Computed values

Crystal  Space group  Functional  Cell volume per atom [Å^3/atom]
CoPdPt4  P4/mmm, no. 123  PET-OMat-S (machine-learned potential)  15